Calculations on the reaction MoCl5 → MoCl5* (between the inhibitors) at a full inhibitor layer of acetic acid (bound by AcOH → C2H3O2* + ½ H2; 6.8 per nm²), less one molecule per cell, on clean Co(0001) (1.47 nm² cell, gas at 10 Pa) with transition-state theory on r2SCAN+rVV10 (remark: not checked against measurements; from a constrained structure, not a true saddle; the adsorbed precursor is ionized, so this holds only at about one per cell; the inhibitors move aside, over an unknown barrier; the top may be a constrained point on the way into the layer; with estimated vibrations) yield an activation energy for reaction out of the adsorbed state from the Arrhenius equation at 400 °C of 0.30 eV, a log10 of the prefactor of the reaction from the adsorbed state in s⁻¹ at 400 °C of 12.2, a log10 of the rate constant from the adsorbed state in s⁻¹ at 400 °C of 9.9 and a log10 of the forward rate per site in s⁻¹ at 400 °C, ignoring the reverse reaction of 4.1.

With HSE06 (partly with r2SCAN force constants) + T-matrix and Boltzmann transport, we obtain for a Fe interstitial in 4H-silicon carbide (4H polytype, charge -2, no free-carrier scattering, 1e20 defects/cm³) (remark: the same calculation in r2SCAN missed its lab check on dopants that give free carriers; the defect's scattering is probably a little low; from a small supercell, whose images affect the defect strongly) a lattice thermal conductivity perpendicular to the c axis at 300 K of 216 W/m-K and a lattice thermal conductivity along the c axis at 300 K of 190 W/m-K.

Calculations on BH2OH(a) → BHOH(a) + H(a) on the Ru(0001) facet with optB88-vdW//rev-vdW-DF2 (remark: the same calculation in rev-vdW-DF2 missed its lab check) yield an E_TS − E_IS, with the adsorbed reactant as initial state of 0.05 eV and an E_a,app (from the gas-phase reactant) of -1.87 eV.

Calculations on an O atom (bonded to 3 Si at 1.76 to 1.79 Å; 2.5 Å from the defect's centre; 2.3 Å into the Si from the interface) at interstitial H (charge +1; 0.9 Å into the Si from the interface) in a stack of Si4O5N2 layer on the (001) surface of silicon with r2SCAN ΔSCF on HSE06 geometries (remark: atoms' shifts narrowly missed their lab check; one small model of the interface) yield an O 1s core-level shift relative to the same atom in the defect-free structure of 2.14 eV.

With LDA, we obtain for (Al, F) co-doped rutile TiO2 with 1 Al replacing Ti and 1 F replacing O in 16 formula units (lowest arrangement found, stress-free, space group Cm, the ideal rutile cell's axes a ≤ b) (remark: not checked against measurements; undoped rutile TiO2 comes out much too soft; includes local shifts around the defects) an average polar displacement of Ti along a of 0.013 angstrom, a b component of the average Ti polar displacement of 0.013 angstrom and a polar displacement parallel to c averaged over titanium sites of 0.015 angstrom.

Calculations on thiophene adsorbed on hydroxylated α-Al2O3(0001), with 15.3 bridging OH per nm² (coverage 0.73 per nm², intact) with r2SCAN+rVV10 (remark: not checked against measurements) yield an E_ads (negative for stable adsorption) of -0.49 eV.

Calculations on a freestanding (111) thin film (t = 1.32 nm) of rhodium (space group No. 225) (6 atomic layers) with RPBE on rescaled r2SCAN geometries (remark: functionals differ widely on its moments) yield a maximum magnetic moment per atomic site of 0.00 μB.

Calculations on perovskite SrTiO3 with 1 Sr replaced by Ca in a supercell of 8 formula units (stress-free, space group P1, pseudocubic axes a ≤ b ≤ c) with PBEsol on r2SCAN+rVV10 geometries (remark: this method missed its lab check) yield an optical relative permittivity parallel to a of 6.20, a high-frequency relative permittivity ε_∞ in the b direction of 6.20 and an optical dielectric constant along the c axis of 6.33.